DFT results

| Formula | Symmetry | Method | Remark | Result |
|---|---|---|---|---|
| Co<sub>2</sub>Fe<sub>2</sub>Pt | No. 107 | MACE-MPA-0 (machine-learned potential) | doubtful: it relaxed to a cell whose proportions differ from the given one's by over 8% | atomic volume 12.5 Å^3/atom |
| Bi<sub>2</sub>CdGe | No. 115 | LAK | doubtful: it includes the strain energy of another functional's geometry | E<sub>f</sub> 0.37 eV atom⁻¹ |
| BaO<sub>6</sub>PbSn<sub>2</sub> | No. 123 | DFT-PBEsol | - | E<sub>f</sub> -1.86 eV atom⁻¹ |
| SnZnO2 | P3m1 | DFT-PBEsol | - | E<sub>f</sub> -1.15 eV atom⁻¹ |